Computed values

According to DFT (LDA), an ultrathin sheet of CaH₂O₂ (ε_biax = +0.75% in plane) has a VBM depth below vacuum of 5.2 eV.
At the DFT-PBEsol level, an ultrathin sheet of ordered Sn₀.₇₅Ge₀.₂₅S₂ shows a VBM depth below vacuum of 6.6 eV.
At the DFT-PBE level, a sheet of W2Se3Te (-2% biaxial strain in its plane) (remark: doubtful) shows a VBM depth below vacuum of 5.1 eV.
At the DFT-PBE level, an ultrathin sheet of HgSbSe₂S shows a VBM depth below vacuum of 5.8 eV.
At the DFT-r2SCAN level, an ultrathin sheet of SnS₂ (ε_biax = +4.5% in plane) shows a VBM depth below vacuum of 7.3 eV.
At the DFT-HSE06 level, a sheet of Sb2SeTe2 (remark: doubtful) shows a VBM depth below vacuum of 5.7 eV.
At the DFT-PBE level, an ultrathin sheet of SnO shows a VBM depth below vacuum of 5.5 eV.
According to DFT (LDA), an ultrathin sheet of Bi₂Te₂Se has a VBM depth below vacuum of 5.5 eV.